Computed values

- NbRuAl2 in I-4m2, (100) surface, 5.9 Å film: rSCAN (remark: doubtful: it includes the strain energy of another functional's geometry) specific surface energy 2.0 J m⁻²
- (11-20) ordered CdS0.5Se0.5 surface in R-3m, 4.0 Å thick layer: SevenNet-l3i5 (machine-learned potential) specific surface energy 0.3 J m⁻²
- brizziite (sodium metaantimonate), (11-20) slab, 5.3 Å thick layer: LDA (remark: doubtful: it includes the strain energy of another functional's geometry) specific surface energy 1.1 J m⁻²
- (001) α-molybdenum digermanide surface, 8.5 Å thick layer: PW91 (remark: doubtful: it includes the strain energy of another functional's geometry) specific surface energy 2.2 J m⁻²